{"compound": "Sr2MgPaS5", "space_group": "Cmc21", "method": "DFT-r2SCAN", "me* [m₀]": 1.30}
{"compound": "NaPr2(SO4)2F3", "space_group": "C2/c", "method": "DFT-r2SCAN", "me* [m₀]": 4.70}
{"compound": "NaLi2TiCl6", "space_group": "P1", "method": "r2SCAN+U", "me* [m₀]": 15.00}
{"compound": "SrZrGe2O7", "space_group": "C2", "method": "DFT-r2SCAN", "me* [m₀]": 0.51}